Calculated properties

formula & symmetry & system & functional & isotropic ¹³C hyperfine coupling constant [MHz] & dipolar ¹³C hyperfine coupling constant T (A∥ = a_iso + 2T) [MHz] & N↑ − N↓ in the atom's Voronoi cell [electrons] & s contribution to the site's PAW-sphere spin magnetisation [electrons] & net p-electron spin within the atom's projector augmented-wave sphere [electrons] \\
\hline
4H-SiC & P6_3mc & defect pair of a silicon vacancy defect and phosphorus at the silicon position, 4H polytype, charge 0, spin 3/2, on the hexagonal site of Si and the quasi-cubic site of Si, about Cs symmetry, nucleus: C with 3 Si at 1.84 Å, 3.38 Å from the atom with the most spin, mean of 2 alike & HSE06 hybrid DFT & 43.4 & 18.9 & 0.655 & 0.029 & 0.324 \\